Relaxed structures from a DFT study of S on As's site at the As core of the Frank partial of vacancy type in GaAs (F-43m)

They can include metastable forms and reference structures, such as a clean host or a free molecule. Learned potentials proposed many of the starting structures, and made any amorphous part.

The defect in the dipole's cell (As307Ga308S, charge +1), relaxed in r2SCAN:
616
Lattice="21.3215 -21.2769 -1.8854 20.0624 21.2769 1.9412 0 0 16.0337" pbc="T T T"
As 23.965 -11.873 0.049
Ga 26.282 -11.037 0.027
As 26.289 -8.581 0.032
Ga 28.536 -7.616 0.006
As 33.068 -7.46 0.031
Ga 7.865 -6.64 0.043
As 28.512 -5.208 0.021
Ga 24.009 -4.544 0.041
As 7.915 -4.17 0.031
Ga 30.557 -3.885 0.034
As 35.28 -3.739 0.049
Ga 10.278 -3.621 -0.033
Ga 3.353 -2.955 0.03
As 24.104 -2.109 0.039
Ga 29.547 -1.7 0.034
Ga 26.369 -1.226 0.021
As 3.497 -0.47 0.041
As 37.71 -0.357 0.048
As 19.105 -18.343 0.09
Ga 21.491 -17.578 0.093
As 21.58 -15.116 0.071
Ga 23.936 -14.335 0.059
Ga 16.944 -14.101 0.076
As 16.999 -11.635 0.07
Ga 19.344 -10.947 0.064
Ga 12.43 -10.403 0.077
As 19.377 -8.496 0.062
As 12.445 -7.947 0.089
Ga 21.699 -7.754 0.052
Ga 14.813 -7.389 0.06
Ga 35.273 -6.264 0.051
As 21.708 -5.308 0.053
As 14.846 -4.954 0.062
Ga 17.188 -4.318 0.073
Ga 37.639 -2.853 0.055
As 17.24 -1.894 0.1
Ga 19.56 -1.175 0.07
Ga 12.7 -0.598 0.087
As 12.605 1.744 0.848
Ga 9.463 7.57 1.788
As 7.353 6.19 1.939
As 14.11 7.645 1.944
As 9.527 10.026 1.875
Ga 11.679 11.331 1.911
Ga 27.451 -14.283 2.035
As 27.468 -11.784 2.039
Ga 29.679 -10.623 2.014
As 29.759 -8.162 2.031
Ga 25.148 -7.766 2.039
Ga 31.892 -6.789 2.04
As 25.151 -5.315 2.041
Ga 27.411 -4.388 2.026
As 31.889 -4.279 2.04
As 4.505 -3.835 2.032
Ga 6.894 -3.167 2.034
Ga 34.055 -2.938 2.047
As 27.73 -1.958 2.03
Ga 23 -1.25 2.048
As 7.174 -0.65 2.021
As 34.066 -0.309 2.04
Ga 4.812 0.319 2.02
Ga 31.874 0.992 2.029
As 22.992 1.178 2.044
Ga 25.301 1.953 2.033
As 4.969 2.821 2.009
As 32.155 3.475 2.021
Ga 7.37 3.617 2.014
Ga 34.54 4.03 2.023
As 25.299 4.36 2.023
As 18.522 4.512 2.039
Ga 27.646 4.928 2.02
Ga 20.822 5.308 2.036
As 34.65 6.517 2.012
As 27.724 7.361 2.005
As 20.845 7.743 1.991
Ga 30.104 7.865 2.007
Ga 23.163 8.482 1.997
Ga 16.348 8.593 1.953
As 30.124 10.322 1.999
As 23.187 10.924 1.982
As 16.308 11.028 1.951
Ga 25.528 11.606 1.989
Ga 18.616 11.867 1.963
As 25.562 14.053 1.977
As 18.637 14.321 1.955
Ga 20.978 15.105 1.966
As 21.045 17.564 1.959
As 22.681 -18.406 2.102
Ga 17.936 -17.491 2.094
As 25.115 -15.145 2.066
As 18.061 -15.012 2.08
Ga 20.421 -14.276 2.077
As 20.476 -11.812 2.067
As 13.546 -11.335 2.07
Ga 22.811 -11.043 2.056
Ga 15.898 -10.716 2.073
As 22.839 -8.586 2.053
As 15.921 -8.264 2.074
As 8.959 -7.564 2.055
Ga 18.268 -7.62 2.067
Ga 11.309 -6.964 2.063
As 18.294 -5.181 2.072
As 11.325 -4.478 2.068
Ga 20.609 -4.455 2.06
Ga 13.732 -4.111 2.067
As 20.692 -2.018 2.061
As 13.7 -1.711 2.076
Ga 16.073 -1.061 2.094
Ga 38.95 0.454 2.051
As 16.256 1.346 2.102
Ga 18.537 2.082 2.064
Ga 13.986 5.255 2.119
As 11.584 4.752 2.558
As 12.743 1.524 3.373
As 10.848 6.892 3.665
Ga 12.886 8.291 3.9
As 12.889 10.716 3.924
As 15.148 14.249 3.944
As 17.503 17.597 3.948
As 19.969 20.877 3.948
Ga 26.269 -11.037 4.045
As 26.28 -8.578 4.046
As 12.448 -7.936 4.044
Ga 28.512 -7.583 4.028
As 33.074 -7.473 4.043
As 28.499 -5.186 4.038
Ga 24.014 -4.546 4.049
Ga 30.555 -3.882 4.042
As 35.28 -3.74 4.049
Ga 3.354 -2.958 4.028
Ga 29.546 -1.698 4.018
Ga 26.373 -1.231 4.045
As 3.503 -0.474 4
Ga 1.162 0.398 3.996
As 30.535 0.499 4.038
Ga 35.358 0.513 4.036
As 26.4 1.15 4.046
Ga 15.025 2.111 4.039
As 8.548 2.617 4.043
As 35.616 3.045 4.032
Ga 3.749 3.655 3.996
As 28.735 4.118 4.043
As 21.914 4.451 4.038
Ga 31.123 4.479 4.038
Ga 24.224 5.195 4.043
Ga 17.451 5.347 4.042
As 31.21 6.938 4.017
Ga 33.574 7.48 4.019
As 24.273 7.624 4.001
As 17.421 7.772 3.985
Ga 26.614 8.278 3.988
Ga 19.737 8.575 3.997
As 26.642 10.712 3.986
As 19.742 11.024 3.975
Ga 29.017 11.252 4
Ga 15.13 11.774 3.952
Ga 22.073 11.792 3.983
As 22.117 14.249 3.973
Ga 24.472 14.967 3.983
Ga 17.467 15.129 3.956
Ga 19.872 18.4 3.957
As 19.107 -18.344 4.102
Ga 21.493 -17.582 4.106
As 21.578 -15.119 4.084
Ga 23.933 -14.34 4.074
Ga 16.942 -14.107 4.082
As 23.958 -11.875 4.063
As 16.999 -11.641 4.075
Ga 19.344 -10.949 4.072
Ga 12.436 -10.392 4.059
As 19.379 -8.498 4.069
Ga 21.702 -7.756 4.059
Ga 14.812 -7.37 4.084
Ga 7.86 -6.633 4.059
Ga 35.274 -6.266 4.058
As 21.712 -5.31 4.061
As 14.838 -4.93 4.093
Ga 17.187 -4.323 4.077
As 7.904 -4.158 4.063
Ga 37.638 -2.852 4.063
As 24.107 -2.112 4.053
As 17.247 -1.899 4.066
Ga 19.565 -1.172 4.056
Ga 12.715 -0.774 4.138
As 37.709 -0.355 4.053
Ga 8.247 0.111 4.145
As 19.57 1.26 4.093
Ga 21.87 2.017 4.05
S 15.177 4.506 4.076
Ga 10.272 -3.638 4.172
Ga 11.008 3.092 4.25
As 10.359 -1.213 4.81
Ga 28.615 1.828 4.8
Ga 9.551 7.336 5.792
As 9.593 9.879 5.832
As 7.345 6.153 5.899
As 14.011 7.515 5.912
Ga 11.681 11.309 5.927
Ga 27.489 -14.306 6.047
As 27.484 -11.801 6.036
Ga 29.71 -10.666 5.959
As 29.772 -8.19 6.004
Ga 31.891 -6.786 6.04
Ga 27.41 -4.38 6.047
As 31.889 -4.274 6.047
As 4.47 -3.847 6.041
As 27.749 -1.952 6.047
As 34.126 -0.34 6.049
Ga 4.666 0.341 6.029
Ga 31.934 0.871 6.04
Ga 25.227 1.913 6.04
As 4.955 2.824 5.999
As 32.152 3.411 6.03
Ga 7.375 3.609 6.019
Ga 34.525 4.02 6.034
As 25.341 4.342 6.029
Ga 27.672 5.063 6.025
Ga 20.799 5.298 6.032
As 34.648 6.509 6.026
As 27.71 7.46 6.012
As 20.857 7.736 6
Ga 30.107 7.884 6.015
Ga 16.262 8.523 5.99
Ga 23.173 8.484 6.003
As 30.132 10.338 6.007
As 23.189 10.924 5.99
As 16.284 10.98 5.961
Ga 25.534 11.587 5.996
Ga 18.595 11.844 5.976
As 25.563 14.041 5.99
As 18.627 14.305 5.963
Ga 20.97 15.096 5.972
As 21.043 17.559 5.962
As 22.693 -18.405 6.114
Ga 17.934 -17.491 6.102
As 25.135 -15.146 6.074
As 18.057 -15.01 6.09
Ga 20.416 -14.276 6.086
As 20.474 -11.812 6.077
As 13.535 -11.315 6.077
Ga 22.808 -11.041 6.067
Ga 15.896 -10.729 6.078
As 22.838 -8.583 6.064
As 15.923 -8.283 6.075
Ga 25.146 -7.761 6.052
As 8.973 -7.571 6.061
Ga 18.266 -7.626 6.074
Ga 11.358 -7.091 6.075
As 25.151 -5.311 6.054
As 18.29 -5.189 6.076
As 11.411 -4.661 6.081
Ga 20.605 -4.462 6.065
Ga 13.746 -4.01 6.099
Ga 6.836 -3.166 6.064
Ga 34.071 -2.954 6.055
As 20.664 -2.026 6.068
As 13.856 -1.56 6.144
Ga 22.977 -1.261 6.055
Ga 16.198 -1.018 6.075
As 6.927 -0.633 6.083
Ga 38.959 0.451 6.059
As 22.947 1.167 6.052
As 16.053 1.403 6.141
Ga 18.401 2.1 6.08
As 18.484 4.528 6.074
Ga 13.881 5.086 6.09
As 12.134 3.406 6.364
As 10.385 -1.186 7.338
Ga 28.615 1.83 7.273
As 10.706 6.852 7.839
Ga 12.836 8.175 7.929
As 12.88 10.64 7.925
Ga 26.283 -11.038 8.045
As 26.289 -8.581 8.05
Ga 28.537 -7.617 8.025
As 33.073 -7.47 8.044
As 28.512 -5.209 8.04
As 7.916 -4.168 8.048
Ga 10.279 -3.619 7.983
Ga 3.354 -2.954 8.047
Ga 26.368 -1.225 8.039
Ga 8.339 0.208 7.961
Ga 1.16 0.399 8.034
As 30.533 0.499 8.038
As 26.401 1.155 8.035
As 8.601 2.829 8.038
As 35.615 3.042 8.039
Ga 3.77 3.655 8.005
As 28.734 4.124 8.013
As 21.909 4.452 8.033
Ga 31.124 4.481 8.018
Ga 24.219 5.194 8.011
As 31.21 6.939 8.018
Ga 33.57 7.495 8.023
As 24.269 7.623 8.013
As 17.453 7.784 7.988
Ga 26.611 8.275 8.033
Ga 19.748 8.59 7.996
As 26.638 10.708 8.012
As 19.751 11.034 7.982
Ga 29.011 11.249 8.009
Ga 15.11 11.752 7.958
Ga 22.077 11.796 7.991
As 15.142 14.237 7.95
As 22.112 14.249 7.98
Ga 24.462 14.96 7.987
Ga 17.463 15.125 7.963
As 17.504 17.597 7.955
Ga 19.878 18.402 7.965
As 19.994 20.88 7.956
As 19.106 -18.344 8.108
Ga 21.493 -17.579 8.11
As 21.581 -15.116 8.089
Ga 23.937 -14.336 8.076
Ga 16.944 -14.101 8.093
As 23.966 -11.873 8.067
As 16.999 -11.636 8.086
Ga 19.344 -10.947 8.081
Ga 12.429 -10.403 8.093
As 19.377 -8.496 8.079
As 12.445 -7.947 8.105
Ga 21.699 -7.754 8.069
Ga 14.813 -7.39 8.074
Ga 7.866 -6.639 8.06
Ga 35.274 -6.268 8.067
As 21.708 -5.308 8.07
As 14.847 -4.956 8.076
Ga 24.009 -4.543 8.058
Ga 17.189 -4.319 8.078
Ga 30.558 -3.887 8.054
As 35.281 -3.741 8.066
Ga 37.639 -2.854 8.072
As 24.104 -2.109 8.057
As 17.242 -1.894 8.096
Ga 29.548 -1.701 8.053
Ga 19.562 -1.175 8.084
Ga 12.7 -0.603 8.118
As 3.498 -0.469 8.058
As 37.71 -0.357 8.065
Ga 35.359 0.51 8.062
As 19.57 1.257 8.056
Ga 21.868 2.018 8.055
As 15.12 4.518 8.116
Ga 17.39 5.36 8.092
Ga 10.749 4.348 8.153
Ga 14.946 2.116 8.252
As 12.599 1.727 8.908
Ga 9.473 7.564 9.802
As 14.097 7.653 9.941
As 9.533 10.021 9.889
Ga 11.689 11.317 9.923
Ga 27.456 -14.286 10.049
Ga 29.686 -10.627 10.029
As 29.761 -8.166 10.047
Ga 27.41 -4.388 10.043
As 4.506 -3.832 10.049
Ga 6.895 -3.165 10.05
As 27.728 -1.957 10.047
As 7.176 -0.649 10.038
Ga 4.815 0.32 10.036
Ga 31.874 0.991 10.047
Ga 25.298 1.954 10.049
As 4.978 2.822 10.023
As 32.154 3.475 10.038
Ga 7.385 3.614 10.03
Ga 34.539 4.03 10.04
As 25.295 4.362 10.036
Ga 27.642 4.928 10.035
Ga 20.828 5.308 10.043
As 7.36 6.188 9.953
As 34.65 6.517 10.029
As 27.724 7.362 10.021
As 20.848 7.745 10.011
Ga 30.103 7.865 10.024
Ga 23.163 8.484 10.014
Ga 16.339 8.589 9.985
As 30.123 10.322 10.015
As 23.189 10.926 9.999
As 16.308 11.027 9.968
Ga 25.529 11.607 10.005
Ga 18.615 11.869 9.982
As 25.563 14.055 9.994
As 18.638 14.323 9.972
Ga 20.978 15.106 9.983
As 21.045 17.565 9.975
As 22.684 -18.406 10.118
Ga 17.936 -17.491 10.11
As 25.118 -15.146 10.082
As 18.061 -15.012 10.097
Ga 20.421 -14.276 10.094
As 20.476 -11.811 10.085
As 27.472 -11.786 10.055
As 13.545 -11.335 10.087
Ga 22.811 -11.043 10.073
Ga 15.897 -10.716 10.09
As 22.839 -8.585 10.07
As 15.921 -8.264 10.09
Ga 25.148 -7.765 10.056
As 8.958 -7.566 10.071
Ga 18.267 -7.618 10.082
Ga 11.308 -6.965 10.08
Ga 31.898 -6.8 10.056
As 25.15 -5.315 10.059
As 18.292 -5.178 10.084
As 11.323 -4.479 10.085
Ga 20.608 -4.453 10.076
As 31.892 -4.288 10.057
Ga 13.731 -4.121 10.083
Ga 34.056 -2.942 10.064
As 20.689 -2.016 10.078
As 13.708 -1.724 10.093
Ga 22.996 -1.248 10.064
Ga 16.084 -1.079 10.098
As 34.065 -0.311 10.057
Ga 38.951 0.453 10.068
As 22.989 1.181 10.061
As 16.261 1.314 10.113
Ga 18.526 2.094 10.08
As 18.54 4.523 10.063
Ga 13.991 5.265 10.15
As 11.574 4.741 10.553
As 12.745 1.493 11.412
As 10.849 6.878 11.679
Ga 12.893 8.275 11.923
As 12.892 10.705 11.941
Ga 28.513 -7.585 12.043
Ga 3.355 -2.957 12.045
Ga 29.546 -1.699 12.033
As 3.504 -0.473 12.016
Ga 1.163 0.398 12.012
Ga 15.042 2.11 12.044
As 35.616 3.045 12.048
Ga 3.755 3.654 12.01
As 31.209 6.938 12.034
Ga 33.573 7.481 12.036
As 24.273 7.624 12.018
As 17.442 7.781 12.005
Ga 26.613 8.278 12.004
Ga 19.738 8.591 12.015
As 26.642 10.711 12.003
As 19.75 11.037 11.992
Ga 29.016 11.251 12.017
Ga 15.13 11.771 11.969
Ga 22.078 11.8 12
As 15.148 14.247 11.96
As 22.121 14.256 11.989
Ga 24.475 14.971 12
Ga 17.467 15.129 11.973
As 17.503 17.597 11.965
Ga 19.872 18.4 11.974
As 19.97 20.877 11.965
As 19.107 -18.344 12.118
Ga 21.494 -17.582 12.122
As 21.579 -15.118 12.101
Ga 23.934 -14.34 12.09
Ga 16.942 -14.106 12.099
As 23.959 -11.876 12.079
As 16.999 -11.64 12.091
Ga 26.271 -11.038 12.06
Ga 19.343 -10.946 12.089
Ga 12.435 -10.392 12.076
As 26.281 -8.579 12.063
As 19.376 -8.494 12.086
As 12.447 -7.937 12.061
Ga 21.7 -7.754 12.076
As 33.078 -7.482 12.063
Ga 14.811 -7.372 12.101
Ga 7.858 -6.636 12.076
Ga 35.275 -6.269 12.075
As 21.71 -5.308 12.078
As 28.499 -5.187 12.054
As 14.838 -4.934 12.111
Ga 24.011 -4.544 12.066
Ga 17.188 -4.326 12.093
As 7.899 -4.162 12.079
Ga 30.556 -3.884 12.056
As 35.281 -3.741 12.067
Ga 37.638 -2.852 12.08
As 24.103 -2.11 12.07
As 17.248 -1.906 12.083
Ga 19.561 -1.168 12.073
Ga 26.369 -1.23 12.062
As 37.709 -0.356 12.07
As 30.533 0.499 12.055
Ga 35.358 0.513 12.053
As 26.397 1.151 12.063
As 19.564 1.264 12.108
Ga 21.864 2.02 12.066
As 8.556 2.615 12.062
As 28.731 4.119 12.06
As 15.174 4.502 12.109
As 21.914 4.454 12.054
Ga 31.12 4.479 12.054
Ga 24.222 5.194 12.059
Ga 17.432 5.351 12.063
Ga 10.267 -3.645 12.192
Ga 12.705 -0.797 12.15
Ga 8.248 0.112 12.163
Ga 11.024 3.087 12.265
As 10.351 -1.225 12.832
Ga 28.613 1.828 12.816
Ga 9.552 7.327 13.801
As 9.596 9.871 13.849
As 7.345 6.15 13.917
Ga 11.688 11.297 13.948
Ga 29.711 -10.668 13.973
As 29.772 -8.191 14.02
Ga 4.666 0.34 14.047
As 4.957 2.823 14.017
As 32.151 3.412 14.046
Ga 7.378 3.606 14.034
As 25.336 4.343 14.048
Ga 27.668 5.062 14.043
As 34.647 6.509 14.042
As 13.996 7.52 13.958
As 27.709 7.459 14.029
As 20.86 7.737 14.014
Ga 30.106 7.884 14.032
Ga 16.25 8.519 13.994
Ga 23.173 8.484 14.02
As 30.131 10.337 14.024
As 23.19 10.925 14.006
As 16.283 10.979 13.979
Ga 25.534 11.587 14.013
Ga 18.593 11.846 13.991
As 25.562 14.04 14.007
As 18.628 14.307 13.981
Ga 20.971 15.098 13.989
As 21.044 17.56 13.979
As 22.692 -18.405 14.131
Ga 17.934 -17.49 14.118
As 25.134 -15.146 14.091
As 18.058 -15.01 14.106
Ga 20.417 -14.275 14.102
Ga 27.487 -14.306 14.063
As 20.474 -11.81 14.093
As 27.484 -11.802 14.052
As 13.535 -11.315 14.094
Ga 22.808 -11.041 14.083
Ga 15.896 -10.729 14.096
As 22.838 -8.583 14.08
As 15.922 -8.283 14.094
Ga 25.146 -7.761 14.067
As 8.972 -7.573 14.077
Ga 18.265 -7.622 14.093
Ga 11.357 -7.094 14.093
Ga 31.89 -6.786 14.054
As 25.151 -5.31 14.07
As 18.287 -5.185 14.098
As 11.409 -4.665 14.099
Ga 20.603 -4.46 14.083
Ga 27.409 -4.38 14.062
As 31.889 -4.274 14.062
Ga 13.744 -4.015 14.117
As 4.469 -3.848 14.058
Ga 6.836 -3.166 14.081
Ga 34.071 -2.954 14.071
As 20.66 -2.024 14.086
As 27.748 -1.952 14.061
Ga 22.973 -1.259 14.073
Ga 16.205 -1.038 14.104
As 6.926 -0.633 14.101
As 34.125 -0.339 14.065
Ga 38.959 0.452 14.076
Ga 31.933 0.871 14.056
As 22.943 1.169 14.069
As 16.062 1.366 14.146
Ga 25.223 1.914 14.057
Ga 18.393 2.109 14.095
Ga 34.525 4.021 14.051
As 18.51 4.535 14.085
Ga 13.894 5.076 14.098
Ga 20.811 5.296 14.059
As 13.857 -1.569 14.157
As 12.112 3.428 14.399
Ga 28.614 1.83 15.289
As 10.382 -1.189 15.358
As 10.695 6.856 15.862
Ga 8.338 0.207 15.98
Ga 3.768 3.655 16.02
As 28.734 4.124 16.029
Ga 31.123 4.481 16.035
Ga 24.221 5.193 16.036
As 31.21 6.939 16.035
Ga 33.57 7.495 16.04
As 24.269 7.622 16.03
As 17.453 7.784 15.994
Ga 12.831 8.176 15.96
Ga 19.749 8.589 16.005
As 12.876 10.641 15.962
As 26.638 10.707 16.029
As 19.751 11.034 15.997
Ga 29.01 11.248 16.027
Ga 15.108 11.752 15.973
Ga 22.077 11.795 16.006
As 15.141 14.237 15.97
As 22.112 14.249 15.997
Ga 24.461 14.96 16.004
Ga 17.463 15.125 15.981
As 17.504 17.597 15.973
Ga 19.878 18.402 15.982
As 19.995 20.88 15.972
Ga 1.16 0.399 16.051
As 30.533 0.499 16.055
Ga 35.359 0.511 16.078
As 26.4 1.155 16.051
As 19.57 1.257 16.068
Ga 21.868 2.017 16.075
As 8.592 2.832 16.066
As 35.616 3.043 16.055
As 21.912 4.451 16.063
Ga 17.394 5.36 16.087
Ga 26.61 8.274 16.05
Ga 14.959 2.102 16.238
Ga 10.731 4.359 16.166
As 15.127 4.506 16.151
